[r2SCAN+rVV10 with HSE06 band edges] SrO (100) deposited on rhombohedral GeTe (11-20) (remark: this method missed its lab check): band offset VBM(SrO) − VBM(GeTe) = -0.70 eV
[r2SCAN] tetragonal intermetallic Ni3Pt4Zn (space group #139): electric field gradient V_zz at Pt = 8.72 ×10²¹ V/m², asymmetry parameter η of the Pt EFG tensor = 0.60
[r2SCAN] tetragonal silver gold fluoride (Ag5AuF8) (space group #82): electric field gradient V_zz at Au = -21.8 ×10²¹ V/m², asymmetry parameter η of the Au EFG tensor = 0.00, unsigned quadrupole coupling constant (QCC) of Au = 288 MHz, max. NQR freq. (Au) = 144 MHz
[r2SCAN+SOC] trigonal intermetallic HfNb3Co8 (space group #156): magnetic anisotropy energy density = -0.29 MJ/m³, magnetocrystalline anisotropy energy = -0.036 meV per magnetic atom